Crystal & Symmetry & Case & Method & Remark & Isotropic component of the ¹⁷⁷Hf hyperfine tensor [MHz] & Axial part (A∥ − A$_{iso}$)/2 of the ¹⁷⁷Hf hyperfine tensor [MHz] \\
\hline
polar orthorhombic hafnium oxide & Pca2$_{1}$ & lanthanum–tantalum defect pair ($\mathrm{La_{Hf}}$–$\mathrm{Ta_{Hf}}$), charge -1, spin 1/2, about C1 symmetry, nucleus: Hf with 7 O at 2.04 to 2.23 Å, 3.5 Å from the atom with the most spin & HSE06 & hardly checked against measurements for such a metal; the electron may be partly the host's own; the isotropic part lacks core polarization & 15.0 & -0.44 \\